Simulation summary

At the r2SCAN meta-GGA level, a neutral Ti vacancy (V_Ti) (next to 4 Nb, 4 Pt and 6 Ti) in trigonal Nb3Pt2Ti4 (P-3m1, trigonal) (supercell of 36 atoms) shows an avg. 1NN radial relaxation around the defect (+ outward, − inward) of -0.034 Å and a max. displacement of host atoms of 0.189 Å.